Compound	Space group	Case	Theory	Remark	Result
Si vacancy near the interface of an Al2O3 layer on 4H-SiC(0001)	-	0.8 Å into the 4H-SiC from interface 1, the Si face, (0001), of 4H-SiC against Al2O3, at a site bonded to 3 C + 1 O	TASK	one site in one model; a metastable level in HSE06; the defect moves or rebonds away from this site; not converged with the cell's size; the same calculation in HSE06 missed its lab check	ε(-3/-4) − E_VBM, 4H-SiC 1.09 eV
diffusion of the Si self-interstitial along the coincidence interface of tetragonal MoSi2(110) with Ru(0001)	-	matched at 7:19 surface cells, rotated by 4.2°, Ru strained by 1.6% and 1.3%	RPBE	the same calculation in r2SCAN missed its lab check; an idealized interface; metastable, as the host can rebuild around the defect; the defect probably lies lower away from the interface	migration barrier in the easiest direction minus the bulk's, plus the segregation energy -2.11 eV
orthorhombic (Pca2_1) HfO2(001) ferroelectric capacitor with Rh(110) electrodes at zero bias	-	8 cation planes thick, fcc Rh strained to fit the film, abrupt single-domain model, polarization counted from cubic fluorite	r2SCAN+rVV10	not checked against measurements	minimum principal strain of the electrode matched to the film (tensile positive) -2.7 %; algebraically larger principal strain of the electrode made commensurate with the film (compression negative) -1.0 %
Ge-H scission in the SiGe cluster model GeH2(SiH3)-H by H2O, assisted by NH3, in water	-	3 further explicit waters, etchant at 1 mol/L, direct path with no adduct	PBE0-D3(BJ)/SMD//B3LYP-D4	this method missed its lab check; ωB97M-V's barriers for Ge and SiGe are far above those from measured etch rates	activation free energy at 25 °C (largest rise from the reactants or any earlier minimum) 136.2 kJ mol⁻¹; log10 of the per-bond transition state theory rate in s⁻¹ at 25 °C in 1 M etchant -11.1
rutile SnO2	P42/mnm	pair made of In substituting for Sn and In substituting for Sn, charge 0, spin 1, about Cs symmetry, nucleus: O with 2 Sn at 2.16 to 2.18 Å and 1 In at 2.30 Å, 3.33 Å from the atom with the most spin	HSE06	-	Np↑ − Np↓ in the atom's PAW sphere 0.712 electrons
amorphous In-Zn oxide (In:Zn = 5:1)	-	O atom (bonded to 3 In; 3.48 Å from the defect) at interstitial H (charge +1; as a hydroxyl; nearest metals In at 2.5 Å, In at 2.6 Å, In at 2.7 Å, In at 2.8 Å and Zn at 2.9 Å)	r²SCAN	not checked against measurements; a learned potential made the glass; without the cell's charged background, about 0.2 eV higher per unit of positive charge; with the core hole its sign may differ	O 1s binding energy shift in the initial-state approximation, relative to the O mean in the pristine film 0.21 eV; change in the atom's initial-state O 1s binding energy on introducing the defect 0.08 eV
WS2	-	recoiling W atom, 2H polytype, bonded to 6 S, 150-atom cell at 0 K, at r2SCAN+rVV10's lattice, kicked about 3° off the line of one of its bonds, away from that neighbour, 42° from pointing at a bonded neighbour, 47° from the c axis, on a line that passes 1.3 Å from the S atom 3.8 Å ahead, one trajectory after a recoil of 20.6 eV	r²SCAN	not checked against measurements	maximum potential energy along the trajectory relative to the perfect crystal 15.88 eV
IrAl	Pm-3m	Ru on Al's site	r²SCAN	not checked against measurements; the ideal crystal is unstable in this method	Ru impurity formation energy, referenced to bulk Ru and bulk Al 3.94 eV